First-principles data

Crystal & Symmetry & Case & Method & Remark & Mean electron effective mass [electron masses] \\
\hline
rhombohedral In$_{2}$PI & R3m & - & rev-vdW-DF2 & doubtful & 0.41 \\
TiSiC2 & P63mc & +3% biaxial strain in the (0001) plane, other dimensions held & LDA & - & 0.41 \\
HfWO5 & C2/m & Cm order with 86% unlike pairs & PBEsol & doubtful & 0.47 \\
monoclinic ScGa$_{2}$In$_{3}$N$_{6}$ & C2/m & ε_[001] = +3%, uniaxial & LDA & - & 0.13 \\
trigonal Be$_{3}$Zn$_{3}$SSe$_{5}$ & P3m1 & - & LAK & - & 0.30 \\
hexagonal Ca$_{2}$H$_{3}$PO$_{6}$ & P-62m & ε_[0001] = +2.4%, uniaxial & PBEsol & - & 0.50 \\
trigonal ordered KPbP$_{0.5}$Sb$_{0.5}$ & P3m1 & - & rev-vdW-DF2 & - & 0.34 \\
trigonal indium arsenate & P3$_{1}$21 & - & r2SCAN & - & 0.38 \\
monoclinic Ge$_{2}$SiN$_{4}$ & P2$_{1}$/m & (001) plane strained biaxially by +2% & LDA & - & 0.34 \\
orthorhombic ordered Sn$_{0.5}$Ge$_{0.5}$S & Pmn2$_{1}$ & shear strain of +3.6% between the [001] and [100] directions & LDA & doubtful & 0.30 \\
monoclinic ordered Sn$_{0.25}$Ge$_{0.25}$Si$_{0.5}$O$_{2}$ & C2 & ε_[100] = +0.8%, uniaxial & r2SCAN & - & 0.59 \\
trigonal magnesium orthogermanate & P-3m1 & +1% (0001) biaxial strain, out-of-plane dimension fixed & PBE & - & 0.37 \\